Crystal	Symmetry	System	Method	Remark	Result
β-Ga2O3	-	arsenic-for-oxygen substitution, on the O site with 4 Ga neighbours at a mean 2.01 Å, net spin 1 μB at charge +4 and 0 μB at charge +3	HISS	it has rearranged away from the named sites; one charge is never the lowest (negative U); an unsure charge correction; such values missed their lab check	classical (Franck-Condon) emission energy for radiative electron capture at charge +4 1.39 eV; vertical absorption energy for exciting an electron from the defect at charge +3 to the conduction band 4.77 eV
diamond cubic Si	Fd-3m	Sc on Si's site, net spin 0 μB at charge +1 and 1 μB at charge 0, in a metastable form at charge 0	DFT-HSE06	it has rearranged away from the named sites; such energies were too low in their lab check	classical (Franck-Condon) emission energy for radiative electron capture at charge +1 0.66 eV; vertical absorption energy for exciting an electron from the defect at charge 0 to the conduction band 0.81 eV; vertical photoluminescence energy for hole capture at charge 0 0.33 eV; vertical optical ionization energy, hole to the valence band, initial charge state +1 0.48 eV
monoclinic HfO2	-	defect pair of a hydrogen interstitial defect and a fluorine interstitial defect, net spin 1 μB at charge -1 and 0 μB at charge -2, in a metastable form at charge -1	DD-r2SCAN	one charge is never the lowest (negative U); the pair isn't bound at some charges; such values missed their lab check	classical (Franck-Condon) emission energy for radiative electron capture at charge -1 1.12 eV; vertical absorption energy for exciting an electron from the defect at charge -2 to the conduction band 5.04 eV
low quartz (SiO2)	-	osmium-for-silicon substitution, net spin 2 μB at charge 0 and 3 μB at charge -1, in a metastable form at charge 0	HISS	a lower electronic state was found; such values missed their lab check	classical (Franck-Condon) emission energy for radiative electron capture at charge 0 2.33 eV; vertical absorption energy for exciting an electron from the defect at charge -1 to the conduction band 5.30 eV; vertical photoluminescence energy for hole capture at charge -1 3.67 eV; vertical optical ionization energy, hole to the valence band, initial charge state 0 6.65 eV